## ZrBrCl, Se_Cl in a sheet, doped with 25% selenium
DFT-HSE06 results
remark: doubtful
IP: 4.99 eV

## Mg3BN3(110) slab [P4/mmm, tetragonal], slab thickness = 6.5 Å
HISS results
IP: 4.71 eV